When an O atom (bonded to 2 In and 1 Ga at 1.85 to 2.20 Å) in amorphous oxide with a metal composition of In:Ga:Zn = 3:1:2 (defect-free, quenched sample 3) is calculated with DFT (r2SCAN) (remark: such values missed their lab check; a learned potential made the glass), the quadrupole coupling C_Q of ¹⁷O is 5.05 MHz and the field-gradient asymmetry η is 0.28.

We ran ωB97X-D3(BJ) on gaseous InHMeCl⁺ (doublet, cation of: chlorohydrido(methyl)indium) and found that its Hirshfeld charge on the In atom is 0.84 e, its Hirshfeld charge on the lone H on the central In is -0.01 e, its Hirshfeld charge on the methyl ligand is 0.26 e, its Hirshfeld charge on the Cl atom is -0.09 e, its Hirshfeld spin population on the In atom is 0.15 and its Hirshfeld spin population on the lone H on the central In is 0.06.

We ran CCSD(T)//ωB97X-D3(BJ) on Cl atom loss from gaseous CoOCl2 to form CoOCl (remark: not checked against measurements; some of this molecule's thresholds have a large triples correction) and found that its bond dissociation energy at 0 K is 1.86 eV.

When a normal near-interfacial Si-Si bond in a nitrided-SiO2-on-Si structure ((001) orientation) (1.2 Å into the Si from interface 1, total charge 0, reaction: Si-Si + HF → Si-F + H-Si) is calculated with HSE06 + transition-state theory with a kT/h prefactor (remark: one path at one site in one model; not checked against measurements), the log10 of the zero-point-corrected forward rate per second (at 125 °C) is -6.3, the log10 of the zero-point-corrected forward rate per second (at 400 °C) is 1.8, the log10 of the zero-point-corrected reverse rate per second (at 125 °C) is -9.0 and the log10 of the zero-point-corrected reverse rate per second (at 400 °C) is 0.2.

We ran ωB97M-V/SMD//B3LYP-D4 on GeH2(OH)–SiH3 + H2O (aqueous Ge–Si cleavage, SiGe cluster model) (3 further explicit waters, in pure water, direct path with no adduct) (remark: this method missed its lab check) and found that its Gibbs energy of the reactant complex relative to the separated reactants (25 °C) is 13.8 kJ/mol, its Gibbs energy of the first transition state relative to the separated reactants (Ge-O forms, Ge-Si breaks and H transfer, 25 °C) is 168.4 kJ/mol, its Gibbs energy of the intermediate relative to the separated reactants (with the bond broken and a new group on the center, 25 °C) is 151.4 kJ/mol and its Gibbs energy of the product complex relative to the separated reactants (25 °C) is -8.0 kJ/mol.

When thermal ALD of Ni2Si on Ni-terminated δ-Ni2Si(100) (axes b < a < c) from NiCp2, then SiHCl3, then H2 (doses: 10 Pa for 2 s then 100 Pa for 10 s then 100 Pa for 10 s, with 5 s purges) is calculated with a mean-field microkinetic model on r2SCAN+rVV10//rev-vdW-DF2 (worse than guessing on published processes) (remark: this model missed its lab check; the model has no sink for the precursor's carbon, so any that stays limits growth; no sign that the precursor is stable; some by-products' volatility is assumed; the window has gaps), the highest temperature of the ALD window (scanned from 50 to 400 °C) is 400 °C.

When an O vacancy holding one H (charge 0; as H on metal; the missing O was bonded to 2 In and 1 Zn; nearest metals In at 1.8 Å, Zn at 2.0 Å, In at 2.2 Å, In at 3.5 Å and Ga at 3.5 Å) in amorphous oxide with a metal composition of In:Ga:Zn = 4:2:3 is calculated with HSE06 on r2SCAN geometries (remark: not checked against measurements; a learned potential made the glass; it may ionize in a larger cell; this form is never the stable one in HSE06), the standard deviation of the whole ESR pattern from In, Ga and H hyperfine splittings is 292.5 mT, the standard deviation of the whole ESR pattern from In, Ga and H hyperfine splittings (without the nucleus that adds most) is 138.4 mT and the participation ratio of the spin (as a share of a cell of about 170 atoms) is 0.048.

When GaN:Zn (P6₃mc) with [Zn] = 6.1×10²⁰ cm⁻³ (1.39% of Ga sites) (periodic array of neutral dopants, at the undoped r2SCAN lattice, no spin-orbit coupling) is calculated with DFT (r2SCAN) (remark: the same calculation in HSE06 missed its lab check; the mass is rough, as the band is strongly mixed), the optical effective mass of the holes is 1.71 m_e and the unscreened plasma energy is 0.701 eV.

When splitting of chemisorbed CH3C(C)CH3 into adsorbed CH3C(C)CH2 and a hydrogen adatom on Al-terminated Al3Ti(110) is calculated with rev-vdW-DF2 (remark: not checked against measurements), the reaction energy (each species adsorbed separately) is 0.29 eV.

When the surface reaction cyclo[C(CH2CH3)(SiCl2)CHCHCHCH](ads) → cyclo[C(CH2CH3)(SiCl)CHCHCHCH](ads) + Cl(ads) on IrSi(011) (Si termination, b < a < c setting) is calculated with RPBE//rev-vdW-DF2, the activation barrier from the adsorbed reactant is 0.32 eV.

When the aqueous cleavage of the Si-O bond of Si(OH)F2-OSiH3 (a cluster model of SiO2) by NH2O⁻ (3 further explicit waters, etchant at 1 mol/L, associative path) is calculated with PBE0-D3(BJ)/SMD//B3LYP-D4 (remark: this method missed its lab check; the change with temperature is unreliable), the log10 of the Eyring rate per bond in s⁻¹ (80 °C, 1 mol/L of etchant) is 2.4.

When Cl on O's site next to interstitial H in alpha-Al2O3 [R-3c] (charge +2, atom: O with 1 H at 0.99 Å and 3 Al at 1.86 to 2.10 Å, 1.0 Å from the defect) is calculated with DFT (r2SCAN), the Bader charge of O (ground state) is -1.54 e and the change in the Bader charge of O (from the perfect crystal) is 0.13 e.